Ga2AlAs3 in Cm was studied in TPSS (remark: doubtful: it includes the strain energy of another functional's geometry), where its configurational energy (Imm2 ordering taken as zero) equals -0.350 meV per atom.